We ran DFT (PBEsol) on NiF2 (space group P42/mnm) (on the lattice of MnF2) and found that its largest spin moment on one atom is 1.640 μB. In experiments on unstrained NiF2 (tetragonal, P42/mnm), the ordered moment is 2 μB (for Ni, 23 K).